DFT results

* SmMn6Sn4Ge2 (P6/mmm, No. 191): DFT (PBE) (remark: 4f levels left out) calculated E_CBM − E_VBM over the mesh k-points only (may exceed the true Eg, taken as 0 if below 0.1 eV) 0.00 eV
* Li6LaYP4 (P2/m, No. 10): DFT (PBE) average volume per atom 17 Å^3/atom